First-principles data

[HSE06+D3(BJ)] HfZr2SeSTe4 (space group Cm) (remark: doubtful: it includes the strain energy of another functional's geometry): excess enthalpy over a mechanical mixture of Cm HfZr2Se2Te4 and Cm HfZr2S2Te4 = 1.418 meV per atom